{"formula": "Ta4Mo3", "sg": "R-3m", "xc": "rMS-RPBEl", "density of states N(E) averaged over approximately EF ± 0.4 eV [states/eV per atom]": 0.788}
{"formula": "NaTl2AlF6", "sg": "Fm-3m", "case": "Zn_Tl center, on 1 of 8 sublattice sites", "xc": "DFT-HSE06", "energy of substitution [eV]": 2.05}
{"formula": "Cs2MgSnTe4", "sg": "I-42m", "xc": "DFT-r2SCAN", "a-axis lattice constant [Å]": 9.282, "unit-cell parameter c [Å]": 7.491}
{"formula": "InSb3S2Te4", "sg": "P1", "xc": "rVV10", "formation energy from the elements [eV/atom]": -0.20}
{"formula": "MnRh3Pt", "sg": "P21/m", "case": "(010) surface, 3.8 Å film", "xc": "DFT-PBEsol", "remark": "not the ground state", "average nearest-neighbour interatomic distance [Å]": 2.567, "film thickness t from the outermost nuclear positions [Å]": 2.010, "minimum interatomic distance [Å]": 2.536}
{"formula": "Mn2FeCo", "sg": "I-4m2", "case": "(100)-oriented surface, 3.5 Å slab", "xc": "DFT-PBEsol", "E_vac − EF [eV]": 3.97}
{"formula": "Si7C5", "sg": "Pm", "case": "neutral V_C center (site 1 of 5), in the silicon-rich limit, using a cell of 48 atoms", "xc": "DFT-r2SCAN", "formation enthalpy [eV]": 2.05}
{"formula": "Rb2VCl5Br", "sg": "I4mm", "xc": "DFT-r2SCAN", "remark": "doubtful: the run may have ended in a false, metastable or unconverged electronic or spin state", "density of states N(E) averaged over approximately EF ± 0.4 eV [states/eV per atom]": 0.328, "spin polarization near EF [%]": 99.29, "highest spin magnetic moment among all atomic sites [μB]": 1.062}
{"formula": "Eu3Cu2Zn2P4", "sg": "P-3m1", "case": "neutral P_Zn center, 33-atom supercell", "xc": "DFT-PBEsol", "density of states N(E) averaged over approximately EF ± 0.4 eV [states/eV per atom]": 1.781, "spin polarization near EF [%]": 92.41, "cell spin magnetic moment [μB]": 62.04, "highest spin magnetic moment among all atomic sites [μB]": 6.734}
{"formula": "Sn2PtSe6", "sg": "P-31m", "xc": "optB88-vdW", "compression modulus [GPa]": 33}
{"formula": "AgCu7", "sg": "Fmmm", "case": "Au substituting for Ag, 1 in 4", "xc": "DFT-PBEsol", "density of states N(E) averaged over approximately EF ± 0.4 eV [states/eV per atom]": 0.298}
{"formula": "alpha-Rb2Te", "sg": "Pnma", "xc": "DFT-HSE06", "atomic volume [Å^3/atom]": 47.0}
{"formula": "InAl2", "sg": "P-3m1", "case": "Cd substituting for Al, 1 in 18", "xc": "DFT-r2SCAN", "density of states N(E) averaged over approximately EF ± 0.4 eV [states/eV per atom]": 0.384}
{"formula": "ScBiGa4Al2N8", "sg": "Pm", "xc": "DFT-PBEsol", "absorption edge at α = 10 μm⁻¹ [eV]": 1.721, "spectral reflectance at 589 nm [%]": 22.06, "589 nm refractive index": 2.639, "k at 589 nm": 0.549, "193 nm refractive index": 2.003, "k at 193 nm": 1.925}
{"formula": "Ba3IrO6", "sg": "C2/m", "xc": "revTPSS", "remark": "doubtful: the gap is so narrow that the bands may be crossed or inverted", "theoretical band gap [eV]": 0.07}
{"formula": "Ge2Si5C", "sg": "Cm", "case": "(010)-oriented surface, 5.5 Å slab", "xc": "HSEsol", "remark": "doubtful: it includes the strain energy of another functional's geometry", "surface energy [J/m^2]": 1.23}
{"formula": "IrRh2Pt12", "sg": "I4/m", "xc": "DFT (LDA)", "density of states N(E) averaged over approximately EF ± 0.4 eV [states/eV per atom]": 1.547}
{"formula": "CaZn4Ge3", "sg": "P4/mmm", "xc": "SCAN+rVV10", "density of states N(E) averaged over approximately EF ± 0.4 eV [states/eV per atom]": 0.192}
{"formula": "BeZnGe2As4", "sg": "I-42m", "case": "Se substituting for As, 1 in 16", "xc": "DFT-PBEsol", "remark": "doubtful", "energy of substitution [eV]": -0.20}
{"formula": "Ba5Pd2Au", "sg": "Fmmm", "case": "neutral V_Au center, 32-atom supercell", "xc": "DFT-r2SCAN", "density of states N(E) averaged over approximately EF ± 0.4 eV [states/eV per atom]": 0.743}
{"formula": "NiS2", "sg": "Pnnm", "case": "(100) surface, 18.1 Å film", "xc": "SOGGA", "density of states N(E) averaged over approximately EF ± 0.2 eV [states/eV per atom]": 0.716}
{"formula": "BaAg4Sb2", "sg": "P4_2/mnm", "case": "(100)-oriented surface, 4.2 Å slab", "xc": "DFT-HSE06", "theoretical band gap [eV]": 0.00}
{"formula": "Pd2InSb", "sg": "P-6m2", "xc": "DFT-PBEsol", "density of states N(E) averaged over approximately EF ± 0.4 eV [states/eV per atom]": 0.470}
{"formula": "MgPt2Al", "sg": "I4/mmm", "case": "In_Mg center, on 1 of 8 sublattice sites", "xc": "DFT-PBEsol", "energy of substitution [eV]": 1.45}